Computed values

compound  system  functional  closest P-Cu separation at the solute atom [Å]  Bader charge of the P solute [e]  atomic volume of the P solute (Voronoi) [Å³]
P at the Cu Σ3 (111)[11̄0] symmetric tilt GB (fcc)  optimal segregation site, A = 0.66 nm² per solute atom  r2SCAN meta-GGA  2.52  -0.57  11.4